DFT results

Crystal  Case  Method  Remark  A_iso(²⁹Si) [MHz]  Anisotropic part b of the silicon-29 hyperfine interaction (where A∥ = a + 2b) [MHz]
diamond cubic elemental silicon  Zn_Si-Zn_Si, charge -1, spin 1/2, about C2h symmetry, nucleus: Si with 3 Si at 2.33 to 2.36 Å and 1 Zn at 2.38 Å, with the most spin, mean of 4 alike  HSE  probably depends on the cell's size; the isotropic part lacks core polarization  -36.8  -13.4